Calculated properties

formula, system, functional, remark, "log10(k_reverse [s⁻¹]) at 125 °C, incl. ZPE", "log10(k_reverse [s⁻¹]) at 400 °C, incl. ZPE"
a Si dangling bond (backed by two O and one Si) near the interface of SiO2 on Si(001) (model 2), "0.9 Å into the amorphous SiO2 from interface 1, total charge 0, reaction: Si-F + H2O → Si-OH + HF", r2SCAN + transition-state theory with a kT/h prefactor, one path at one site in one model; the products have a lower arrangement; not checked against measurements, 1.8, 6.5
N dangling bond (backed by three Ga) near the interface of HfO₂ on GaN(0001), "1.2 Å into the GaN from interface 2, the N face, (000-1), of GaN against HfO2, total charge 0, reaction: N• + H2 → N-H + H", HSE06 + transition-state theory with a kT/h prefactor, "one path at one site in one model; the released atom ends up bonded, not free; the products have a lower arrangement; not checked against measurements", -15.0, -3.3
regular Si-Ge bond near the interface of SiO2 on Ge(001), "0.2 Å into the amorphous SiO2 from interface 2, total charge 0, reaction: Si-Ge + HF → Si-F + H-Ge", HISS + transition-state theory with a kT/h prefactor, "one path at one site in one model; an end point may not be fully relaxed; more than one step, with one saddle converged; not checked against measurements", -11.6, -1.4